Within DFT (r2SCAN), Cd on the Ca site (Cd(Ca)) in CaMg2Au2 [No. 139] (sublattice concentration 1/5) is found to have a substitution energy E_sub of 1.7 eV.

Within DFT (PBEsol), F on the O site (F(O)) (next to 2 Cu) in Ba2CuO3 [No. 71] (sublattice concentration 1/15) is found to have a substitution energy E_sub of -1.5 eV.

Pb on the Mg site (Pb(Mg)) (4-fold site) in beta′-Mg9Si5 (sublattice concentration 1/18) was studied in DFT (r2SCAN), where its substitution energy E_sub equals 1.6 eV.

Within optB88-vdW, Au on the Co site (Au(Co)) in SrCo2Al9 [No. 191] (sublattice concentration 1/4) (remark: doubtful: it includes the strain energy of another functional's geometry) is found to have a substitution energy E_sub of 1.8 eV.

Pd substituting for Rh (14-fold site) in Sc3RhPt3 [R-3] (1 in 4) was studied in hybrid DFT (HSE06), where its substitution energy E_sub equals -0.3 eV.

Within DFT (LDA), Zn on the In site (Zn(In)) (site 3 of 5) in In5AlN5As [No. 1] (sublattice concentration 1/10) (remark: doubtful: it includes the strain energy of another functional's geometry) is found to have a substitution energy E_sub of 0.3 eV.

Within MS-B86bl, Ti substituting for Cr in CrFe2Al [P4/mmm] (1 in 8) (remark: doubtful: it includes the strain energy of another functional's geometry) is found to have a substitution energy E_sub of -1.6 eV.

Si on the Al site (Si(Al)) (site 2 of 2) in ordered Ga0.75Al0.25As [No. 160] (sublattice concentration 1/6) was studied in r2SCAN+rVV10 (remark: doubtful: it includes the strain energy of another functional's geometry), where its substitution energy E_sub equals 2.1 eV.

Sn on the Mg site (Sn(Mg)) in MgZr2N3 [No. 62] (sublattice concentration 1/8) was studied in DFT (PBEsol), where its substitution energy E_sub equals 3.9 eV.

Ge on the In site (Ge(In)) (site 1 of 2) in Y3Sc3In2N8 [No. 6] (sublattice concentration 1/4) was studied in DFT (PBEsol), where its substitution energy E_sub equals 0.9 eV.

Within hybrid DFT (HSE06), Hf on the Zr site (Hf(Zr)) (site 3 of 3) in ZrNbCN [No. 156] (sublattice concentration 1/12) is found to have a substitution energy E_sub of 0.0 eV.

Ir on the Rh site (Ir(Rh)) (5-fold site) in HfRh6Si4 [No. 187] (sublattice concentration 1/18) was studied in vdW-DF3-opt2 (remark: doubtful: it includes the strain energy of another functional's geometry), where its substitution energy E_sub equals 0.3 eV.